Nb2Fe7 [No. 69] by PBEsol -> E_f -0.11 eV atom⁻¹
TaVSi2As2 [No. 99], under biaxial strain of +1.2% in the (110) plane by r2SCAN -> strain perpendicular to the (110) plane -0.422 %
Mg3Zn4Se7 [No. 160] by HSE12 -> computed E_g^dir 2.901 eV, hole effective mass (harmonic mean over directions) 0.475 m_0
AuInO2 [No. 194] by optPBE-vdW -> E_f -1.14 eV atom⁻¹
NiAg8In5 [No. 38], at 20 GPa by r2SCAN -> unit-cell edge length a 4.449 Å, b 2.940 Å, c-axis lattice parameter 34.21 Å, crystallographic density D_x 11.10 g/cm³, mean distance to the closest neighbouring atom 2.739 Å, min. Ni–1NN distance 2.706 Å
C8H12S4 [No. 2], at 0.5 GPa by HSE06+D3 -> maximum distance from S to its first-shell neighbors 1.609 Å, ΔV/V -4.935 %
monoclinic digallium trisulfide [No. 9], shear strain of +3.38% between the [001] and [010] directions by HSE06 -> computed energy band gap 2.97 eV [experiment: unstrained Ga2S3 (Cc): band gap = 2.8 eV]
Sc2GeO5 [No. 15] by PBEsol -> computed energy band gap 4.23 eV
NaAgTa2N4 [No. 1] by PET-OMAD-S (machine-learned potential) -> atomic volume 14.8 Å³/atom
cubic KOsO3 by PBEsol -> K_0 217 GPa
PtCu6Pb [No. 187] by r2SCAN -> crystallographic density D_x 11.92 g/cm³, mean distance to the closest neighbouring atom 2.581 Å, unit-cell edge length a 5.412 Å, c-axis lattice parameter 4.304 Å, average of the 12 shortest interatomic distances from the Pb site 2.723 Å
carbon diselenide [No. 136] by HSE06+D3 -> atomic volume 35.7 Å³/atom